crystal; space group; system; method; CBM depth below vacuum [eV]
monoclinic Al3In2PAs4 (010); No. 8; 4.1 Å thick layer; HSE06; 3.39